crystal, symmetry, method, surface energy [J/m²]
Zr2Pd(001) slab, No. 140, r2SCAN+rVV10, 2.05
ThFe2SiC(132) slab, No. 63, r2SCAN, 2.02